DFT-r2SCAN run on orthorhombic LuMnB₂ (Pnma) finished: density ρ = 9.01 g/cm³, formation energy with respect to competing phases = 49 meV per atom, cohesion energy = 5.53 eV atom⁻¹, N(EF) = 0.17 per eV per atom
r²SCAN+rVV10 run on In3NbS6 (I-4m2) finished: computed band gap = 0.00 eV
DFT-r2SCAN run on orthorhombic Y₂PtO₅ (Pbcn) finished: heat of formation = -2.63 eV atom⁻¹
r²SCANh run on orthorhombic Nb₇O₈ (Cmmm) finished: density ρ = 6.98 g/cm³, formation energy with respect to competing phases = 5 meV per atom
DFT-r2SCAN run on cubic Li₁₁CoGa₄ (P-43m) finished: density ρ = 2.83 g/cm³, formation energy with respect to competing phases = 26 meV per atom, cohesion energy = 2.31 eV atom⁻¹, N(EF) = 0.28 per eV per atom
DFT-r2SCAN run on orthorhombic Ru₆Si (Amm2) finished: density ρ = 11.30 g/cm³, formation energy with respect to competing phases = 66 meV per atom, cohesion energy = 6.19 eV atom⁻¹, N(EF) = 0.73 per eV per atom
DFT-r2SCAN run on orthorhombic HfGe₃ (Cmcm) finished: density ρ = 8.72 g/cm³, formation energy with respect to competing phases = 53 meV per atom, cohesion energy = 4.81 eV atom⁻¹, N(EF) = 0.24 per eV per atom
DFT-r2SCAN run on Mn2CoAlC (P4/mmm) finished: heat of formation = -0.12 eV atom⁻¹
DFT-r2SCAN run on FeRhAl2 (I4/mmm), (213) surface finished: work function Φ = 4.48 eV
DFT-r2SCAN run on monoclinic NiPd₃Au₇ (Cm) finished: heat of formation = -0.05 eV atom⁻¹
DFT-r2SCAN run on monoclinic Ru₃Ge (P2₁) finished: density ρ = 11.23 g/cm³, formation energy with respect to competing phases = 38 meV per atom, cohesion energy = 5.79 eV atom⁻¹, N(EF) = 0.56 per eV per atom
r²SCAN+U run on tetragonal Sr₂CrRuO₆ (P4/mcc) finished: total magnetic moment per atom = 0.00 Bohr magnetons per atom
G₀W₀@r²SCAN (with r²SCAN's spin-orbit coupling added) run on monoclinic dibismuth triselenide (C2/m) finished: computed minimum direct band gap (G0W0+SOC) = 0.69 eV, computed difference between the direct and fundamental band gaps (G0W0+SOC) = 0.03 eV
DFT-r2SCAN run on RuRe2O6 (P42/mnm), (001) surface finished: specific surface energy = 1.40 J/m²
DFT-r2SCAN run on Hf3Se (Cmcm), (131) surface finished: specific surface energy = 1.55 J/m²
r²SCAN+U run on K9Co7O16 (C2) finished: density ρ = 3.33 g/cm³, formation energy with respect to competing phases = 63 meV per atom
DFT-r2SCAN run on rhombohedral TaRe₂C₂ (R-3m), (10-11) surface finished: specific surface energy = 3.08 J/m²
r²SCAN+rVV10 run on Th5CdAs4 (I4/m) finished: density ρ = 9.43 g/cm³, formation energy with respect to competing phases = 86 meV per atom, cohesion energy = 5.76 eV atom⁻¹, N(EF) = 0.51 per eV per atom
DFT-r2SCAN run on monoclinic trigermanium tetranitride (Cm) finished: density ρ = 4.43 g/cm³, formation energy with respect to competing phases = 281 meV per atom, cohesion energy = 4.28 eV atom⁻¹; vs experimental value: Ge3N4 (rhombohedral, R-3): density = 5.25 g/cm³ (pycnometry)
DFT-r2SCAN run on triclinic Ba₂SmMgN₃ (P-1) (remark: 4f moments left out) finished: total magnetic moment per atom = 0.00 Bohr magnetons per atom
r²SCAN+rVV10 run on monoclinic Sr₂CdO₂I₂ (P2₁/c) finished: volume = 25.0 Å³/atom
DFT-r2SCAN run on tetragonal germanium(IV) oxide (I4₁/amd) finished: bulk modulus = 200 GPa; vs experimental value: GeO2 (rutile, P42/mnm): bulk modulus = 258 GPa (K' fixed at 7)
DFT-r2SCAN run on bilayer Ruddlesden–Popper LNO327 (Cmcm), (511) surface finished: specific surface energy = 1.18 J/m²
DFT-r2SCAN run on hexagonal V₉Os₃Ir₂B₂₂ (P-6m2) finished: shear modulus of elasticity = 215 GPa